Ag2PdCl4 (C2/m)
functional: HSE06 with spin-orbit coupling
calculated band-gap energy: 1.99 eV

rhodium vanadate (RhVO4) (I41md)
functional: DD-RSH-CAM with spin-orbit coupling
calculated band-gap energy: 1.36 eV

lead selenide (PbSe) (R-3)
functional: an optimally tuned hybrid with spin-orbit coupling
calculated band-gap energy: 1.43 eV
lab value: PbSe (phase not stated): band gap = 0.27 eV (300 K, at L point)

Li2Ba3Cd2S6 (P-3m1)
functional: r²SCAN+rVV10
calculated band-gap energy: 1.54 eV

Li2MgW2O8 (P-1)
functional: r²SCAN
calculated band-gap energy: 4.09 eV

Li4IrN2 (Immm)
functional: HSE06
calculated band-gap energy: 0.00 eV

BaCa2P2 (P-3m1)
functional: HSE06
calculated band-gap energy: 2.16 eV

scandium bromide (ScBr3) (R-3)
functional: DD-r²SCANH with spin-orbit coupling
calculated band-gap energy: 5.08 eV
lab value: optical gap = 3.5 eV (p to d band edge, approximate, optical absorption)

strontium sulfate (SrSO4) (Cmcm)
functional: r²SCAN
calculated band-gap energy: 6.56 eV

Rb2PdS6 (P42/m), start: r²SCAN
functional: GW (G0W0@r²SCAN)
calculated band-gap energy: 2.51 eV

Mn3Ru2RhSi3 (Amm2)
functional: r²SCAN
calculated band-gap energy: 0.00 eV

boron carbide (B4C) (Cm)
functional: r²SCAN
calculated band-gap energy: 3.22 eV
lab value: B4C (R-3m): band gap = 2.09 eV (optical measurements)